First-principles data

Measurements on MoSi2 (I4/mmm) find a bulk modulus of 191.8 GPa (tetragonal, sample density 5.991 g/cm3, about 96% dense). According to PBE0, α-MoSi2 [I4/mmm, tetragonal] has a K_0 of 233 GPa.